Calculated properties

Rh3In5SiTe [Fmm2] was studied in PBEsol, where its bulk modulus equals 112 GPa.
Within r2SCAN, ZnBeSiO<sub>4</sub> [No. 146] is found to have a bulk modulus of 165 GPa.
Re<sub>7</sub>CN<sub>2</sub> [No. 156] was studied in r2SCAN, where its bulk modulus equals 416 GPa.
Ba3HfSnSe4S3 [P63] was studied in r2SCAN+rVV10, where its bulk modulus equals 30 GPa.
Within r2SCAN+rVV10, LiYS<sub>2</sub> [No. 12] is found to have a bulk modulus of 58 GPa.
CuMgBeAlS<sub>4</sub> [No. 82] was studied in r2SCAN, where its bulk modulus equals 81 GPa.
Within r2SCAN+U, K4Ti3Cl10 [P21/c] is found to have a bulk modulus of 17 GPa.
Within r2SCAN, CaMg<sub>2</sub>Ni<sub>9</sub> [No. 166] is found to have a bulk modulus of 137 GPa.
AcNbO<sub>4</sub> [No. 13] was studied in PBEsol, where its bulk modulus equals 136 GPa.
Within r2SCAN+rVV10, SiSe [Cmcm] is found to have a bulk modulus of 32 GPa.
Within r2SCAN, CdSc<sub>4</sub>Hf(AsO<sub>4</sub>)<sub>6</sub> [No. 8] is found to have a bulk modulus of 160 GPa.
NiIr<sub>3</sub>Pt<sub>3</sub>Ag<sub>3</sub> [No. 166] was studied in r2SCAN, where its bulk modulus equals 206 GPa.
Cd2Sb2AsI [C2/c] was studied in r2SCAN+rVV10, where its bulk modulus equals 37 GPa.
Os3B4 [P63/mmc] was studied in r2SCAN, where its bulk modulus equals 360 GPa.
Ge [No. 12] was studied in r2SCAN+rVV10, where its bulk modulus equals 68 GPa. When Ge (diamond, Fd-3m) is measured, the bulk modulus is 75 GPa (300 K).
Within r2SCAN, Ni<sub>2</sub>PdPt<sub>2</sub> [No. 166] is found to have a bulk modulus of 214 GPa.